Computed values

crystal  space group  system  method  remark  result
YAl3N4  Cm  Cu on Y's site, an ordered alloy  HSE  this method missed its lab check on levels  ZPL energy for electron capture by the 0 charge state 2.35 eV; structural relaxation energy after a defect of charge 0 captures an electron 0.54 eV; average phonon energy for electron capture in charge state 0 74 meV; Huang–Rhys factor S (lower bound, electron capture, q = 0) 7.3; classical electron capture barrier for charge state 0 1.53 eV; luminescence band maximum for radiative capture of an electron by the defect with charge 0 1.81 eV
CoCl2 bulk  R-3m  etch reaction CoCl2(s) + 2 pyridine(g) → CoCl2(py)2(g) (py = pyridine)  rev-vdW-DF2//r²SCAN+rVV10  only r2SCAN+rVV10 has a lab check's verdict  ΔE_rxn per atom removed (overall reaction) -0.57 eV
β-Si3N4(0001) with 6.0 NH2/nm² and 6.0 NH/nm²  -  band of the rock of CH3 bonded to C (the lower in wavenumber of 2 such; 2 modes per cell) at the reacting site after the step N-H* + Hf(MeCp)2Me(OMe) → N-Hf(MeCp)2(OMe)* + CH4, 1.5 nm² surface cell  r²SCAN+rVV10  such values missed their lab check in r2SCAN+rVV10; the product may have lower forms  lower end of the band's harmonic frequency range 987 cm⁻¹; highest harmonic normal-mode frequency within the band 993 cm⁻¹
monoclinic zirconium oxide  -  Ti at an interstitial site, in the lowest-energy configuration along its migration path  GGA-PBEsol  not checked against measurements  relaxation volume in charge state +2 with the Fermi level at the valence band maximum 4.5 Å^3; relaxation volume in charge state +2 with the Fermi level at the conduction band minimum 6.4 Å^3
isolated Cu adatom on Co(0001) with 25% Ru in the top layer  -  -  transition-state theory on RPBE  not checked against measurements; the added element's arrangement is assumed  hop frequency per pathway in the easiest direction at 25 °C 9.4e+09 s⁻¹; hop frequency per pathway in the easiest direction at 100 °C 2.6e+10 s⁻¹
MoO2Cl2(a) + Si(a) → MoO2Cl(a) + SiCl(a) on Mo3Si(110) (Si-terminated)  -  -  harmonic transition-state theory on rev-vdW-DF2  this method missed its lab check on barriers; the barrier may be too low, as DFT didn't follow the whole path  lg(k_f/s⁻¹) at 200 °C, site-normalised, unit coverages 3.7; lg(k_f/s⁻¹) at 300 °C, site-normalised, unit coverages 5.2; lg(k_f/s⁻¹) at 400 °C, site-normalised, unit coverages 6.3; log10 of the reverse rate constant in s⁻¹ at 300 °C, per site at unit coverages 4.7
InGaZnO4 (amorphous, quench rate = 270 K/ps)  -  O atom (bonded to 1 In, 2 Ga and 1 Zn; to 1 In, 1 Ga and 1 Zn without the defect; 2.94 Å from the defect) at interstitial H (charge -1; as a hydroxyl; nearest metals Zn at 2.6 Å, In at 2.7 Å, In at 2.7 Å, In at 2.7 Å and In at 2.9 Å)  r²SCAN  not checked against measurements; a learned potential made the glass; it may ionize in a larger cell; metals trap two of the electrons, and in HSE06 such forms are almost never as stable as charge +1; without the cell's charged background, about 0.2 eV higher per unit of positive charge; with the core hole its sign may differ  O 1s binding energy shift without final-state effects, relative to the O average in the defect-free film -0.28 eV; initial-state ΔBE(O 1s) vs. the same atom without the defect -0.33 eV
a-Ga2O3  -  O atom (bonded to 4 Ga; to 3 Ga without the defect; 2.72 Å from the defect) at an O vacancy holding one H (charge +1; as H on metal; the missing O was bonded to 3 Ga; nearest metals Ga at 1.7 Å, Ga at 1.8 Å, Ga at 2.4 Å, Ga at 3.0 Å and Ga at 3.1 Å)  LAK on r²SCAN geometries  such values missed their lab check; a learned potential made the glass; includes a lasting rearrangement of the glass  NQCC C_Q for ¹⁷O 3.05 MHz
the reaction Ru(EtCp)* + O* → Ru* + cyclo[C(CH2CH3)(O)CHCHCHCH]* on Ru(10-15)  -  -  rev-vdW-DF2  the saddle is only one stage's, and another may be higher; the barrier may be far too high, as the path may not begin at the reactant's lowest pose; DFT didn't follow the whole path  breaking Ru-C bond distance at the TS 3.28 Å; C-O bond length in the transition state (forming bond) 1.41 Å; absolute value of the transition-state imaginary frequency, frozen slab 59 cm⁻¹; total net Bader charge of the adsorbed species in the TS geometry -0.79 e; ZPE correction to the forward barrier 0.01 eV
pristine Mo(110)  -  Cl atom (bonded to 3 Mo of the surface; one of 4 alike) of reacted Si2Cl6 (split into 2 × ClSi (on Mo) and 4 × Cl (on Mo)), coverage = 0.89/nm2  RPBE ΔSCF on r²SCAN+rVV10 geometries  its lab check passed, but had no case like this; other products may be lower  Cl 2p3/2 binding energy (referenced to the Fermi level, calibrated to one measured line) 199.28 eV
reaction HfF4(NH3)(g) + e⁻ → HfF3(NH3)⁻(g) + F(g)  -  -  CCSD(T)//ωB97X-D3(BJ)  not checked against measurements  0 K thermochemical threshold energy 6.26 eV
α-quartz silicon dioxide  P3221  Fe at an interstitial site, net magnetization 3 μB (q = +1), 4 μB (q = 0), metastable geometry for q = 0  r²SCAN  such values missed their lab check  energy released on relaxing charge state +1 from the equilibrium geometry of charge state 0 to its own 2.64 eV; Huang–Rhys factor for lattice relaxation after the charge-state change 0 → +1, evaluated in charge state +1 67; effective phonon energy at charge +1, +1/0 configuration coordinate 36 meV; effective phonon energy at charge 0, +1/0 configuration coordinate 30 meV; emission FWHM at 0 K for hole capture in charge state 0 0.67 eV